Ti3NbFe2 [P4/mmm]
functional: MACE-MPA-0 (machine-learned potential)
lowest q = 0 optical phonon frequency ν_opt (minus sign if imaginary): 100.4 cm-1

CsLiCdTe2 [I-4m2]
functional: PBEsol
lowest q = 0 optical phonon frequency ν_opt (minus sign if imaginary): 48.48 cm-1

Y4SeS2 [R-3m]
functional: PET-OMAD-S (machine-learned potential)
lowest q = 0 optical phonon frequency ν_opt (minus sign if imaginary): 70.55 cm-1

CoNi2Cu5 [R3m]
functional: EAM (force field)
lowest q = 0 optical phonon frequency ν_opt (minus sign if imaginary): 46.84 cm-1

SnSi3CGe3 [R3m]
functional: PET-OMat-S (machine-learned potential)
lowest q = 0 optical phonon frequency ν_opt (minus sign if imaginary): 59.15 cm-1

Co3Pd2Ni3 [R3m]
functional: PET-OMat-S (machine-learned potential)
lowest q = 0 optical phonon frequency ν_opt (minus sign if imaginary): 48.35 cm-1

Pt2SnBi [P-6m2]
functional: PBEsol
lowest q = 0 optical phonon frequency ν_opt (minus sign if imaginary): 68.78 cm-1

TiNb2Ru3 [P4/mmm]
functional: PET-MAD-S 1.6 (machine-learned potential)
lowest q = 0 optical phonon frequency ν_opt (minus sign if imaginary): 84.10 cm-1

Ru2CuO6 [P42/mnm]
functional: MACE-MPA-0 (machine-learned potential)
lowest q = 0 optical phonon frequency ν_opt (minus sign if imaginary): 76.31 cm-1

Na2ZnSiSe4 [I-4]
functional: PBEsol
lowest q = 0 optical phonon frequency ν_opt (minus sign if imaginary): 46.63 cm-1

CaPb2Br6 [C2/m]
functional: LDA
lowest q = 0 optical phonon frequency ν_opt (minus sign if imaginary): 29.37 cm-1

LuScS2Br2 [Pmm2]
functional: rVV10
lowest q = 0 optical phonon frequency ν_opt (minus sign if imaginary): 56.40 cm-1

Y3Zn2Al3 [Cmcm]
functional: MACE-MPA-0 (machine-learned potential)
lowest q = 0 optical phonon frequency ν_opt (minus sign if imaginary): 50.09 cm-1

RuNi2Cu [R3m]
functional: PET-OMat-S (machine-learned potential)
lowest q = 0 optical phonon frequency ν_opt (minus sign if imaginary): 89.73 cm-1

Zr6MoRh [I4/mmm]
functional: PET-OMAD-S (machine-learned potential)
lowest q = 0 optical phonon frequency ν_opt (minus sign if imaginary): 94.67 cm-1

Zr2MnCu [P4/mmm]
functional: PET-OMat-S (machine-learned potential)
lowest q = 0 optical phonon frequency ν_opt (minus sign if imaginary): 93.79 cm-1